First-principles data

Task: estimate the r²SCAN result for ruthenium replacing hafnium in monoclinic HfO$_{2}$ [P2$_{1}$/c] (μ$_{tot}$(q = -2) = 0 μB, μ$_{tot}$(q = -3) = 1 μB) (remark: one charge is never the lowest (negative U); this method missed its lab check).
Answer: (2−/3−) CTL above the VBM 4.41 eV and (2−/3−) CTL below the CBM 0.17 eV